Lu₃Ge₂F₁₇ (space group P1̄, #2) by r²SCAN => static dielectric constant 7.4
AgNbCl₆ (space group R3̄, #148) by r2SCAN+rVV10 => static dielectric constant 12.5
Ac₃O₄Br (space group Cm, #8) by r²SCAN => static dielectric constant 16.8
monoclinic NaSbS2 (space group C2/c) by r²SCAN => static dielectric constant 24.1
K₂Zr(PO₄)₂ (space group P3̄, #147) by r²SCAN => static dielectric constant 7.6
hexagonal LaCl3 (space group P63/m) by r2SCAN+rVV10 => static dielectric constant 8.7; vs expt.: static permittivity 8.02 (hexagonal, single crystal, in the basal plane, 82 K, IR reststrahlen reflection fit)
BiSI (bismuth sulfoiodide) (space group P3m1, #156) by r2SCAN+rVV10 => static dielectric constant 27.3
FeAsS (iron arsenic sulfide) (space group P2₁/c, #14) by r²SCAN => static dielectric constant 30.4
PbBiScSe₄ (space group P2/m, #10) by r2SCAN+rVV10 => static dielectric constant 154.0
defect chalcopyrite cadmium gallium telluride by r2SCAN+rVV10 => static dielectric constant 11.4
KLi₂In₂As₃ (space group P4̄m2, #115) by r²SCAN => static dielectric constant 17.3
ZnTe (zinc telluride) by r2SCAN+rVV10 => static dielectric constant 10.3; vs expt.: static permittivity 10.4 (zincblende)
Li2Be2O3 (space group C2/m) by GGA-PBEsol => static dielectric constant 9.8
Al₂HfO₅ (space group P2/m, #10) by r²SCAN => static dielectric constant 9.2
SbO(PO4) (space group C2/c) by r2SCAN+rVV10 => static dielectric constant 7.1
Mg₉Se₈Br₂ (space group R3̄m, #166) by r2SCAN+rVV10 => static dielectric constant 12.9